Computed values

* Sc2SSeTe in Pm: PET-OMat-S+D3(BJ) (machine-learned potential) compression modulus 36 GPa
* Y$_{2}$Pt$_{6}$Al intermetallic in C2/m: PET-OMat-S (machine-learned potential) compression modulus 153 GPa
* Ti3GaC2 in P63/mmc: PET-OMAD-S (machine-learned potential) compression modulus 157 GPa
* HfTiMo2Si8 in P2: SevenNet-0 (machine-learned potential) compression modulus 176 GPa
* Mn5Co3Ni6 in Cm: PET-OMat-S (machine-learned potential) compression modulus 103 GPa
* Zn$_{3}$BeS$_{3}$Se in P3m1: DFT-PBEsol compression modulus 79 GPa
* PdHgCu3 in C2/c: MACE-MPA-0 (machine-learned potential) compression modulus 123 GPa
* LiCa2CuO4 in P4/mmm: MACE-MPA-0 (machine-learned potential) compression modulus 110 GPa